DFT results

With PBEsol ΔSCF on r2SCAN+rVV10 geometries, we obtain for a surface Si atom (bonded to 4 Ni and Si, and to C of the adsorbate; 0.2 Å above the adsorbate-free surface's top heavy atom; one of 2 alike) beside intact adsorbed NiCp2 on NiSi(010) (clean surface, Pnma indexing, b = shortest axis) (adsorbate coverage of 0.89 per nm²) (remark: its lab check passed, but had no case like this; the thin slab distorts; the surface is metastable, as it has a lower form; partly dissociated, with a bond stretched by over 18%) a Si 2p3/2 binding energy (referenced to the Fermi level, calibrated to one measured line) of 99.46 eV and a XPS chemical shift of Si 2p3/2 from the substrate component of -0.31 eV. Calculations on a surface Si atom (bonded to 2 Si, and to F and N of the adsorbate; 0.5 Å above the adsorbate-free surface's top heavy atom) beside reacted NF3 (split into F2N (on Si) and F (on Si)) on hydrogen-terminated silicon (111) with one hydrogen atom on each outermost silicon atom (adsorbate coverage of 0.87 per nm²) with r2SCAN ΔSCF on r2SCAN+rVV10 geometries (remark: other products may be lower) yield a Si 2p3/2 core ionization energy (relative to the vacuum level of the surface with no adsorbate, calibrated using one experimental peak) of 105.73 eV, a XPS chemical shift of Si 2p3/2 from the substrate component of 1.74 eV, an initial-state part of BE(Si 2p3/2) − BE(substrate Si 2p3/2) of 1.15 eV and a final-state component of the Si 2p3/2 CLS (referenced to the substrate line) of 0.59 eV. Calculations on a surface Si atom (bonded to H, 2 Si and 4 Ti; level with the adsorbate-free surface's top heavy atom) beside reacted SiHMe3 (split into C3H9Si (on Si and Ti) and H (on Si and Ti)) on bare C54-TiSi2(001) (coverage 0.64 per nm²) with RPBE ΔSCF on r2SCAN+rVV10 geometries (remark: its lab check passed, but had no case like this; the thin slab distorts; the surface is metastable, as it has a lower form; other products may be lower) yield a Si 2p3/2 binding energy (referenced to the Fermi level, calibrated to one measured line) of 99.54 eV and a XPS chemical shift of Si 2p3/2 from the substrate component of 0.46 eV. Calculations on a surface Si atom (bonded to 3 Co and 3 Si, and to Cl and Ta of the adsorbate; level with the adsorbate-free surface's top heavy atom; one of 2 alike) beside intact adsorbed TaCl5 on bare CoSi2(111), ending in a Si-Co-Si trilayer (coverage 0.91 per nm²) with PBEsol ΔSCF on r2SCAN+rVV10 geometries (remark: its lab check passed, but had no case like this; at best metastable, as a reacted form is lower) yield a Si 2p3/2 binding energy (referenced to the Fermi level, calibrated to one measured line) of 99.77 eV and a XPS chemical shift of Si 2p3/2 from the substrate component of 0.19 eV. With HSE06 ΔSCF on r2SCAN+rVV10 geometries, we obtain for a Si atom (in a molecule with no bond to the surface; bonded to N and 3 C) of intact adsorbed SiMe3(NEt2) on SiO2(101) (α-cristobalite, single SiOH: 4.9 nm⁻²) (adsorbate coverage of 0.61 per nm²) (remark: its lab check passed, but had no case like this) a Si 2p3/2 core ionization energy (relative to the vacuum level of the surface with no adsorbate, calibrated using one experimental peak) of 105.97 eV and a XPS chemical shift of Si 2p3/2 from the substrate component of -2.72 eV. Calculations on a surface Si atom (bonded to 3 N, and to F of the adsorbate; 2.3 Å below the adsorbate-free surface's top heavy atom) beside reacted SiF4 (split into F3Si (on N) and F (on Si)) on amorphous Si3N4 with 4.3 NH2 and 4.3 NH per nm² (coverage 0.86 per nm²) with HSE06 ΔSCF on r2SCAN+rVV10 geometries (remark: its lab check passed, but had no case like this; one small patch, and a learned potential made the glass; the surface is metastable, as it has a lower form; other products may be lower) yield a Si 2p3/2 core ionization energy (relative to the vacuum level of the surface with no adsorbate, calibrated using one experimental peak) of 105.66 eV and a XPS chemical shift of Si 2p3/2 from the substrate component of 0.40 eV. Calculations on a Si atom (in C3H9Si; bonded to 3 C, and to O of the surface) of reacted SiMe3Cl (split into C3H9Si (on O) and Cl (on Zr)) on bare monoclinic ZrO2(-111) (coverage 0.75 per nm²) with HSE06 ΔSCF on r2SCAN+rVV10 geometries (remark: its lab check passed, but had no case like this; other products may be lower) yield a Si 2p3/2 core ionization energy (relative to the vacuum level of the surface with no adsorbate, calibrated using one experimental peak) of 105.92 eV. With r2SCAN ΔSCF on r2SCAN+rVV10 geometries, we obtain for a Si atom (bonded to 2 N and 2 C) of intact adsorbed SiMe2(NMe2)2 on clean amorphous InGaZnO4 surface (adsorbate coverage of 0.86 per nm²) (remark: its lab check passed, but had no case like this; one small patch, and a learned potential made the glass) a Si 2p3/2 core ionization energy (relative to the vacuum level of the surface with no adsorbate, calibrated using one experimental peak) of 107.91 eV.